DFT results

Ba2ZrPbO6 [Fm-3m] (-1% biaxial strain in the (001) plane) was studied in DFT (PBEsol), where its total energy per atom referenced to zero strain equals 3.034 meV atom⁻¹ and its average in-plane stress (σ_xx + σ_yy)/2 (tensile > 0) equals -3.224 GPa.
Within PET-MAD-S 1.6 (machine-learned potential), Al2GaP3 [Cc] (-1.5% biaxial strain in the (001) plane) is found to have a total energy per atom referenced to zero strain of 5.688 meV atom⁻¹ and an average in-plane stress (σ_xx + σ_yy)/2 (tensile > 0) of -2.976 GPa.
Pt2AuAg [P2/m] (+1.5% biaxial strain in the (001) plane, other dimensions held) was studied in EAM (force field), where its total energy per atom referenced to zero strain equals 9.772 meV atom⁻¹ and its average in-plane stress (σ_xx + σ_yy)/2 (tensile > 0) equals 6.309 GPa.
Within PET-MAD-S 1.6 (machine-learned potential), VW [I41/amd] (-1.5% biaxial strain in the (001) plane) is found to have a total energy per atom referenced to zero strain of 6.895 meV atom⁻¹ and an average in-plane stress (σ_xx + σ_yy)/2 (tensile > 0) of -5.100 GPa.
Mn2AlB2 MAB phase [Cmmm] (-2.4% uniaxial strain along [100]) was studied in PET-OMat-S (machine-learned potential), where its total energy per atom referenced to zero strain equals 6.458 meV atom⁻¹ and its longitudinal stress in uniaxial tension (+) or compression (−) equals -9.546 GPa.
InFeO3 [P63/mmc] (-3% biaxial strain in the (0001) plane, other dimensions held) was studied in PET-OMat-S (machine-learned potential), where its total energy per atom referenced to zero strain equals 30.26 meV atom⁻¹ and its average in-plane stress (σ_xx + σ_yy)/2 (tensile > 0) equals -13.99 GPa.
Within Stillinger-Weber (force field), wurtzite ZnS (+2.4% shear strain between [11-20] and [1-100]) is found to have a total energy per atom referenced to zero strain of 0.811 meV atom⁻¹ and a shear stress σ_s of 0.584 GPa.
TiSnS4 [Imma] (-4.5% biaxial strain in the (001) plane) was studied in DFT (PBE), where its total energy per atom referenced to zero strain equals 24.72 meV atom⁻¹ and its average in-plane stress (σ_xx + σ_yy)/2 (tensile > 0) equals -4.140 GPa.
V2NbMoO8 [Cmmm] (+2% biaxial strain in the (100) plane, other dimensions held) was studied in PET-OMat-S (machine-learned potential) (remark: doubtful: it relaxed to a cell whose proportions differ from the given one's by over 8%), where its total energy per atom referenced to zero strain equals 4.355 meV atom⁻¹ and its average in-plane stress (σ_xx + σ_yy)/2 (tensile > 0) equals 9.007 GPa.
HfTi3N4 [R-3m] (-1% uniaxial strain along [0001]) was studied in PET-MAD-S 1.6 (machine-learned potential), where its total energy per atom referenced to zero strain equals 0.947 meV atom⁻¹ and its longitudinal stress in uniaxial tension (+) or compression (−) equals -3.009 GPa.
Ba3ZrTi2O9 [Pmm2] (-0.8% uniaxial strain along [010]) was studied in PET-OMat-S (machine-learned potential), where its total energy per atom referenced to zero strain equals 0.633 meV atom⁻¹ and its longitudinal stress in uniaxial tension (+) or compression (−) equals -1.729 GPa.
Within AM05, BaFe2S4 [I4/m] (-1.5% uniaxial strain along [001], other dimensions held) is found to have a total energy per atom referenced to zero strain of 2.602 meV atom⁻¹ and a longitudinal stress in uniaxial tension (+) or compression (−) of -2.878 GPa.
CdZn3Te4 [Amm2] (+0.8% uniaxial strain along [001]) was studied in bond-order (force field), where its total energy per atom referenced to zero strain equals 0.213 meV atom⁻¹ and its longitudinal stress in uniaxial tension (+) or compression (−) equals 0.296 GPa.
Pb4SnSeTe4 [Imm2] (-1.2% uniaxial strain along [001]) was studied in GFN1-xTB (tight binding), where its total energy per atom referenced to zero strain equals 0.679 meV atom⁻¹ and its longitudinal stress in uniaxial tension (+) or compression (−) equals -0.628 GPa.
Within SevenNet-l3i5 (machine-learned potential), La3Re2O10 [C2/m] (-0.75% biaxial strain in the (001) plane) is found to have a total energy per atom referenced to zero strain of 0.709 meV atom⁻¹ and an average in-plane stress (σ_xx + σ_yy)/2 (tensile > 0) of -1.126 GPa.
Fe2Ni [P-3m1] (-2% biaxial strain in the (0001) plane) was studied in EAM (force field), where its total energy per atom referenced to zero strain equals 9.682 meV atom⁻¹ and its average in-plane stress (σ_xx + σ_yy)/2 (tensile > 0) equals -7.192 GPa.
MgFeCr4O8 [Imm2] (-1.5% uniaxial strain along [100]) was studied in SevenNet-0 (machine-learned potential) (remark: doubtful), where its total energy per atom referenced to zero strain equals 0.788 meV atom⁻¹ and its longitudinal stress in uniaxial tension (+) or compression (−) equals -1.520 GPa.
Within RPBE+D4, Mg2ZnO3 [P-3m1] (-1.2% uniaxial strain along [0001]) is found to have a total energy per atom referenced to zero strain of 1.257 meV atom⁻¹ and a longitudinal stress in uniaxial tension (+) or compression (−) of -3.410 GPa.
Sn2Ge3Si3 [Cm] (+1.6% uniaxial strain along [001], other dimensions held) was studied in MACE-MPA-0 (machine-learned potential), where its total energy per atom referenced to zero strain equals 1.867 meV atom⁻¹ and its longitudinal stress in uniaxial tension (+) or compression (−) equals 1.486 GPa.
chalcopyrite CuInSe2 [I-42d] (+1% biaxial strain in the (001) plane, other dimensions held) was studied in DFT (PBEsol), where its total energy per atom referenced to zero strain equals 1.796 meV atom⁻¹ and its average in-plane stress (σ_xx + σ_yy)/2 (tensile > 0) equals 1.277 GPa.
Within rev-vdW-DF2, molybdite (MoO3) (-1% uniaxial strain along [100]) is found to have a total energy per atom referenced to zero strain of 0.270 meV atom⁻¹ and a longitudinal stress in uniaxial tension (+) or compression (−) of -0.258 GPa.
Within PET-OMat-S (machine-learned potential), BiFe2AlO6 [R3] (-1.6% biaxial strain in the (0001) plane) is found to have a total energy per atom referenced to zero strain of 6.073 meV atom⁻¹ and an average in-plane stress (σ_xx + σ_yy)/2 (tensile > 0) of -5.358 GPa.
Mo6IrPt [Pm-3] (+3.38% shear strain between [110] and [001]) was studied in PET-OMat-S (machine-learned potential), where its total energy per atom referenced to zero strain equals 3.563 meV atom⁻¹ and its shear stress σ_s equals 2.199 GPa.
Within SevenNet-l3i5+D3(BJ) (machine-learned potential), ScInAl2N4 [Pm] (+1% biaxial strain in the (100) plane) is found to have a total energy per atom referenced to zero strain of 2.118 meV atom⁻¹ and an average in-plane stress (σ_xx + σ_yy)/2 (tensile > 0) of 2.694 GPa.